Computed values

When Mg substituting for Zn in LaZnIn [P63mc] (1 in 8) is calculated with HSE06, the substitutional energy is 0.35 eV.
When a vanadium dopant on a Ta site in orthorhombic ditantalum pentoxide (Ta$_2$O$_5$) [Cmmm] (1 in 8) is calculated with r2SCAN+rVV10, the substitutional energy is 2.54 eV.